Simulation summary

## Be₂HgZnSeTe₃ (Pmm2)
PET-MAD-S 1.6 (machine-learned potential) results
polycrystalline shear wave velocity: 2.144 km/s
Debye temperature derived from elastic moduli: 241.1 K

## ScZr₄In (Cmmm), (010)-oriented surface, 21.2 Å thin film
HSE results
density of states within about 0.2 eV of the Fermi energy: 1.056 states/eV per atom